According to r2SCAN meta-GGA, the yttrium iridium platinum silicide Y<sub>2</sub>Ir<sub>3</sub>PtSi<sub>4</sub> (space group P-4m2) has a reflectance (450 nm) of 39 %, a reflectance (550 nm) of 50 %, a reflectance (633 nm) of 56 % and a reflectance (650 nm) of 56 %.
According to r2SCAN meta-GGA, ScNiBN (space group P4/nmm) has a reflectance (450 nm) of 36 %, a reflectance (550 nm) of 33 %, a reflectance (633 nm) of 33 % and a reflectance (650 nm) of 35 %.
According to r2SCAN meta-GGA, eta′-Cu<sub>6</sub>Sn<sub>5</sub> has a reflectance (450 nm) of 73 %, a reflectance (550 nm) of 79 %, a reflectance (633 nm) of 78 % and a reflectance (650 nm) of 78 %.
At the r2SCAN meta-GGA level, NbV<sub>4</sub>Mo<sub>3</sub> intermetallic (space group Pmmm) shows a reflectance (450 nm) of 56 %, a reflectance (550 nm) of 61 %, a reflectance (633 nm) of 60 % and a reflectance (650 nm) of 60 %.
According to r2SCAN meta-GGA, the palladium gold antimonide Pd<sub>2</sub>AuSb (space group Fm-3m) has a reflectance (450 nm) of 56 %, a reflectance (550 nm) of 55 %, a reflectance (633 nm) of 49 % and a reflectance (650 nm) of 49 %.
At the r2SCAN meta-GGA level, PtAuSn<sub>2</sub> intermetallic (space group Pmmn) shows a reflectance (450 nm) of 55 %, a reflectance (550 nm) of 60 %, a reflectance (633 nm) of 61 % and a reflectance (650 nm) of 62 %.
According to r2SCAN meta-GGA, Au3InGaSn (space group P21/m) has a reflectance (450 nm) of 77 %, a reflectance (550 nm) of 80 %, a reflectance (633 nm) of 80 % and a reflectance (650 nm) of 80 %.
According to r2SCAN meta-GGA, Ru<sub>2</sub>RhGa<sub>3</sub> intermetallic (space group P4/mmm) has a reflectance (450 nm) of 42 %, a reflectance (550 nm) of 40 %, a reflectance (633 nm) of 38 % and a reflectance (650 nm) of 38 %.
According to r²SCAN+rVV10, BaSr<sub>2</sub>Ni intermetallic (space group Cmcm) has a reflectance (450 nm) of 56 %, a reflectance (550 nm) of 56 %, a reflectance (633 nm) of 57 % and a reflectance (650 nm) of 58 %.
At the r2SCAN meta-GGA level, LaMgPt<sub>4</sub>Ga<sub>2</sub> intermetallic (space group R-3m) shows a reflectance (450 nm) of 51 %, a reflectance (550 nm) of 64 %, a reflectance (633 nm) of 69 % and a reflectance (650 nm) of 69 %.
At the r2SCAN meta-GGA level, AuZnGa<sub>4</sub> intermetallic (space group P222) shows a reflectance (450 nm) of 81 %, a reflectance (550 nm) of 81 %, a reflectance (633 nm) of 82 % and a reflectance (650 nm) of 82 %.
According to r2SCAN meta-GGA, Ca4Pd3Ge (space group Pmm2) has a reflectance (450 nm) of 44 %, a reflectance (550 nm) of 50 %, a reflectance (633 nm) of 49 % and a reflectance (650 nm) of 50 %.
According to r2SCAN meta-GGA, B11 TiAu has a reflectance (450 nm) of 48 %, a reflectance (550 nm) of 56 %, a reflectance (633 nm) of 57 % and a reflectance (650 nm) of 56 %.
According to r2SCAN meta-GGA, TaNb<sub>6</sub>Mo<sub>5</sub> intermetallic (space group Cmmm) has a reflectance (450 nm) of 58 %, a reflectance (550 nm) of 56 %, a reflectance (633 nm) of 58 % and a reflectance (650 nm) of 59 %.
According to r2SCAN meta-GGA, the titanium nickel indium nitride Ti<sub>4</sub>NiInN<sub>2</sub> (space group P-6m2) has a reflectance (450 nm) of 53 %, a reflectance (550 nm) of 53 %, a reflectance (633 nm) of 52 % and a reflectance (650 nm) of 53 %.
At the r2SCAN meta-GGA level, the zirconium aluminum telluride Zr<sub>6</sub>AlTe<sub>2</sub> (space group P-62m) shows a reflectance (450 nm) of 43 %, a reflectance (550 nm) of 55 %, a reflectance (633 nm) of 62 % and a reflectance (650 nm) of 62 %.
At the r2SCAN meta-GGA level, Pd<sub>6</sub>Pt<sub>2</sub>Cu intermetallic (space group C2/m) shows a reflectance (450 nm) of 65 %, a reflectance (550 nm) of 73 %, a reflectance (633 nm) of 75 % and a reflectance (650 nm) of 76 %.
According to r2SCAN meta-GGA, Mg2NiSi2 (space group C2/m) has a reflectance (450 nm) of 53 %, a reflectance (550 nm) of 44 %, a reflectance (633 nm) of 45 % and a reflectance (650 nm) of 46 %.
According to r2SCAN meta-GGA, LaCuZn (space group P-62m) has a reflectance (450 nm) of 59 %, a reflectance (550 nm) of 59 %, a reflectance (633 nm) of 62 % and a reflectance (650 nm) of 62 %.
According to r2SCAN meta-GGA, LaMg<sub>5</sub>Cu<sub>2</sub> intermetallic (space group Immm) has a reflectance (450 nm) of 57 %, a reflectance (550 nm) of 72 %, a reflectance (633 nm) of 74 % and a reflectance (650 nm) of 74 %.
At the r2SCAN meta-GGA level, BaMg<sub>2</sub>NiIn intermetallic (space group P4/mmm) shows a reflectance (450 nm) of 54 %, a reflectance (550 nm) of 54 %, a reflectance (633 nm) of 50 % and a reflectance (650 nm) of 49 %.
According to r2SCAN meta-GGA, the nickel bismuth arsenide Ni<sub>2</sub>BiAs (space group Pbcm) has a reflectance (450 nm) of 48 %, a reflectance (550 nm) of 57 %, a reflectance (633 nm) of 64 % and a reflectance (650 nm) of 66 %.
At the r2SCAN meta-GGA level, the dysprosium osmium boride DyOsB<sub>2</sub> (space group Pnma) shows a reflectance (450 nm) of 45 %, a reflectance (550 nm) of 48 %, a reflectance (633 nm) of 48 % and a reflectance (650 nm) of 48 %.
At the r2SCAN meta-GGA level, TiPtCuAu intermetallic (space group I-4m2) shows a reflectance (450 nm) of 53 %, a reflectance (550 nm) of 57 %, a reflectance (633 nm) of 54 % and a reflectance (650 nm) of 54 %.
At the r2SCAN meta-GGA level, Ag<sub>7</sub>Al<sub>2</sub> intermetallic (space group P-3m1) shows a reflectance (450 nm) of 43 %, a reflectance (550 nm) of 82 %, a reflectance (633 nm) of 94 % and a reflectance (650 nm) of 94 %.
At the r2SCAN meta-GGA level, CaIr4B4 (space group P42/nmc) shows a reflectance (450 nm) of 53 %, a reflectance (550 nm) of 51 %, a reflectance (633 nm) of 53 % and a reflectance (650 nm) of 53 %.
According to r2SCAN meta-GGA, Ca<sub>3</sub>Pt<sub>2</sub>In intermetallic (space group Immm) has a reflectance (450 nm) of 46 %, a reflectance (550 nm) of 48 %, a reflectance (633 nm) of 47 % and a reflectance (650 nm) of 47 %.
According to r2SCAN meta-GGA, LaAuIn6 (space group P4/mmm) has a reflectance (450 nm) of 67 %, a reflectance (550 nm) of 65 %, a reflectance (633 nm) of 64 % and a reflectance (650 nm) of 64 %.
At the r2SCAN meta-GGA level, the magnesium rhodium antimonide MgRh<sub>2</sub>Sb (space group P4/mmm) shows a reflectance (450 nm) of 54 %, a reflectance (550 nm) of 49 %, a reflectance (633 nm) of 52 % and a reflectance (650 nm) of 53 %.
According to r2SCAN meta-GGA, IrPd<sub>3</sub>Sn<sub>4</sub> intermetallic (space group Pm) has a reflectance (450 nm) of 52 %, a reflectance (550 nm) of 56 %, a reflectance (633 nm) of 56 % and a reflectance (650 nm) of 56 %.
According to r2SCAN meta-GGA, BaRhAgSn<sub>2</sub> intermetallic (space group I-4m2) has a reflectance (450 nm) of 42 %, a reflectance (550 nm) of 38 %, a reflectance (633 nm) of 39 % and a reflectance (650 nm) of 40 %.
At the r2SCAN meta-GGA level, Zr5Si2Sb (space group I4/mcm) shows a reflectance (450 nm) of 44 %, a reflectance (550 nm) of 46 %, a reflectance (633 nm) of 45 % and a reflectance (650 nm) of 45 %.